First-principles data

DD-r2SCAN gives the point defect K_Al in wurtzite aluminium nitride (P63mc, No. 186) (μ_tot(q = -1) = 1 μB, μ_tot(q = -2) = 0 μB) (remark: such values missed their lab check) a vertical optical emission energy, conduction band to defect, charge -1 before capture of 2.94 eV, a vertical photoionization energy for electron emission from charge state -2 of 4.80 eV, a vertical emission energy for radiative capture of a hole by the defect in charge state -2 of 1.85 eV and a vertical photoionization energy for hole emission from charge state -1 of 3.71 eV.
r2SCAN+rVV10 predicts that the reaction Mg(tfac)* + Cl* + Htfac(g) → Mg(tfac)2* + HCl(g) (tfac = trifluoroacetylacetonate) at a top Mg atom (originally bonded to 5 Cl) on MgCl2(10-14) (1.56 nm² surface cell) (remark: not checked against measurements) has an energy of reaction for ligand uptake of -0.23 eV.
ωB97X-D3(BJ) gives the metathesis reaction GeCl4 + Ga(CH3)3 → GeCl3CH3 + Ga(CH3)2Cl in the gas phase a reacting Ge-Cl bond length in reactant 1 of 2.11 Å, a Ge–Cl Mayer bond order in the first reactant (reacting bond) of 1.12, a Hirshfeld stockholder charge of the first reactant's germanium atom of 0.42 e, a length of the reacting Ga–C bond in the second reactant of 1.97 Å, a Ga–C Mayer bond order in the second reactant (reacting bond) of 1.03 and a Hirshfeld charge of the gallium atom in the second reactant of 0.52 e.
RPBE//rev-vdW-DF2 gives N2H4* → 2 NH2* at an Ir(111) surface covered beforehand by 1.9 (EtCp) per square nanometre (surface cell area 1.61 nm²) (remark: any barrier to entering the layer is left out) an ETS − E(gas-phase reactant) of -0.02 eV.